Task: estimate the vdW-DF result for W2Ta2Si3Ge in Pmm2 (remark: doubtful: it relaxed to a cell whose proportions differ from the given one's by over 8%).
Answer: density of electronic states g(E) within roughly 0.2 eV on either side of the Fermi level 0.517 states/eV per atom

Q: What does WC give for Ni2In3 in P-3m1?
A: The density of electronic states g(E) within roughly 0.2 eV on either side of the Fermi level is 0.331 states/eV per atom.

Q: What does DFT (LDA) give for Zn2SbBr in P3m1, No. 156?
A: The density of electronic states g(E) within roughly 0.2 eV on either side of the Fermi level is 0.173 states/eV per atom.

Task: estimate the DFT (PBE) result for Ge2Ga2Te5 in Cm, No. 8.
Answer: density of electronic states g(E) within roughly 0.2 eV on either side of the Fermi level 0.305 states/eV per atom

Q: What does r2SCAN+rVV10 give for TaWSSe3 in P3m1, No. 156 (+0.75% biaxial strain in the (0001) plane)?
A: The density of electronic states g(E) within roughly 0.2 eV on either side of the Fermi level is 0.414 states/eV per atom.

Task: estimate the DFT (LDA) result for a nanosheet of NbMoS4 (+2% uniaxial strain in its plane, at right angles to a shortest lattice vector).
Answer: density of electronic states g(E) within roughly 0.2 eV on either side of the Fermi level 0.482 states/eV per atom

Q: What does DFT (LDA) give for ReSSe in P-6m2, No. 187?
A: The density of electronic states g(E) within roughly 0.2 eV on either side of the Fermi level is 0.837 states/eV per atom.

Q: What does DFT (PBEsol) give for a nanosheet of niobium(IV) telluride?
A: The density of electronic states g(E) within roughly 0.2 eV on either side of the Fermi level is 0.746 states/eV per atom.

Task: estimate the vdW-DF2 result for PdAu6AgIn2 in P3m1, No. 156 (at 2 GPa) (remark: doubtful).
Answer: density of electronic states g(E) within roughly 0.2 eV on either side of the Fermi level 0.329 states/eV per atom

Task: estimate the DFT (PBEsol) result for Gd2AuSn4 in P-4m2, No. 115.
Answer: density of electronic states g(E) within roughly 0.2 eV on either side of the Fermi level 0.515 states/eV per atom, spin polarization ratio near the Fermi energy -20.63 % and maximum local spin moment 6.794 μ_B

Task: estimate the DFT (PBEsol) result for Mn3Co3GaGe in P4mm, No. 99 (+2% uniaxial strain along [001], other dimensions held).
Answer: density of electronic states g(E) within roughly 0.2 eV on either side of the Fermi level 0.914 states/eV per atom, spin polarization ratio near the Fermi energy 3.12 %, maximum local spin moment 2.277 μ_B and σ (uniaxial, tension positive) 3.766 GPa

Q: What does RPBE give for Ag2AuSn in Pmm2, No. 25?
A: The density of electronic states g(E) within roughly 0.2 eV on either side of the Fermi level is 0.279 states/eV per atom.